According to r²SCAN, TiNb₈ (space group I4/mmm) (remark: metallic, and in good metals electrons carry most of the heat) has a K/G of 6.21, a longitudinal sound velocity vL of 4.99 km s⁻¹, a transverse sound velocity of 1.82 km s⁻¹, an average acoustic velocity of 2.06 km s⁻¹, a ΘD of 235 K and a glass limit of κ_lat of 0.70 W/m·K. At the r²SCAN level, ScAl (space group Pbam) shows a Drude plasma frequency of 3.20 eV, an rms band velocity at the Fermi level of 3.76 ×10⁵ m/s, a ρλ of 19.6 ×10⁻¹⁶ Ω m², a lowest plasma frequency ωp of 2.89 eV, a maximum plasma energy ħω_p of 3.43 eV and a product of resistivity and electron mean free path along the most favourable axis of 16.4 ×10⁻¹⁶ Ω m². At the r2SCAN+rVV10 level, ordered SnTe₀.₂₅Se₀.₅S₀.₂₅ (space group P2/m) shows a theoretical band gap with SOC of 0.00 eV. According to r2SCAN+rVV10, IrNb₁₅S₃₂ (space group P1) has a NN Nb–S separation of 2.33 Å and a NN Ir–S separation of 2.39 Å.